Simulation summary

WMoO6 (R3m) (-1% biaxial strain in the (0001) plane) was studied in MS2 (remark: doubtful), where its reciprocal of the direction-averaged inverse hole effective mass equals 1.670 m_0.

Within r2SCAN, ZnN6 (C2) (+2.4% biaxial strain in the (010) plane) is found to have a reciprocal of the direction-averaged inverse hole effective mass of 1.785 m_0, an energy difference ΔE with respect to the unstrained lattice of 0.952 meV per atom and an average in-plane stress (tensile positive) of 0.741 GPa.

Al4GaNP4 (Imm2) (+1% uniaxial strain along [001]) was studied in LDA, where its reciprocal of the direction-averaged inverse hole effective mass equals 0.418 m_0.

Within r²SCAN+D3(BJ), beta-TeO2 (Pbca) (at 8 GPa) (remark: doubtful: it relaxed to a cell whose proportions differ from the given one's by over 8%) is found to have a reciprocal of the direction-averaged inverse hole effective mass of 0.859 m_0.

C4H12I6O4Ta2 (P-1) was studied in r²SCAN+D3(BJ), where its reciprocal of the direction-averaged inverse hole effective mass equals 2.122 m_0.

Within HSE06, NaAgI6 (P-1) (+0.75% biaxial strain in the (001) plane) (remark: doubtful) is found to have a reciprocal of the direction-averaged inverse hole effective mass of 0.488 m_0.

NaTaF6 (P42/mcm) (+6.75% shear strain between [001] and [110]) was studied in r2SCAN, where its reciprocal of the direction-averaged inverse hole effective mass equals 4.638 m_0, its energy difference ΔE with respect to the unstrained lattice equals 0.670 meV per atom and its shearing stress (τ) equals 0.310 GPa.

Pb2BiNbO6 (C2/m) was studied in r2SCAN, where its reciprocal of the direction-averaged inverse hole effective mass equals 0.488 m_0.